Computed values

| Compound | Symmetry | System | Theory | net spin moment [μ_B/atom] |
|---|---|---|---|---|
| Cu1 Ga1 Hf1 Sc1(110) surface | F-43m, #216 | 9.2 Å thick | PBEsol | 0.00 |